Computed values

r2SCAN run on orthorhombic Ta2HfSr3O9 (Cmmm, No. 65) finished: enthalpy of formation = -3.33 eV/atom
PBE run on MoPt2 (Immm), (001) surface, 4.2 Å film finished: density of states within about 0.2 eV of the Fermi energy = 1.975 states/eV per atom
rVV10 run on GeSb2S2Te2 (R3m) finished: enthalpy of formation = -0.23 eV/atom
PBEsol+D3(BJ) run on rhombohedral BiSbSeTe2 (R3m, No. 160), sheet, 3 layers thick (remark: doubtful) finished: electron affinity (EA) = 4.51 eV
optB88-vdW run on rhombohedral In2SeS (R3m, No. 160), neutral In vacancy defect (next to 1 In and 3 Se), 28-atom supercell, elemental reference states (remark: doubtful: it includes the strain energy of another functional's geometry) finished: E_form = 2.33 eV
PW91 run on TaC (Immm) finished: calculated band gap = 0.00 eV
PBE run on In5AlP2As4 (Pm), Te substituting for As (site 2 of 4), 1 in 8 (remark: doubtful) finished: ΔE_sub = 0.43 eV
PBEsol+D3(BJ) run on wurtzite MgO (P63mc), N substituting for O, 6.25% N finished: total spin magnetic moment of the cell = 0.999 μ_B, largest on-site spin moment = 0.497 μ_B
PBEsol run on monoclinic Cs2H2SeSO8 (Pc, No. 7) finished: average nearest-neighbor distance around S (CN = 4) = 1.496 angstrom, average nearest-neighbor distance around Se (CN = 4) = 1.674 angstrom
rVV10 run on GeCr2SiTe6 (R3) finished: calculated band gap = 0.36 eV
PBEsol run on β-Si3N4 (P63/m), (0001) surface, 4.4 Å film finished: electron affinity (EA) = 4.62 eV [lab value: Si3N4 (amorphous): electron affinity = 2.1 eV]
r2SCAN run on rhombohedral GeSb2Te4 (R-3m, No. 166), Ga substituting for Ge, 1-in-4 replacement finished: ΔE_sub = -0.45 eV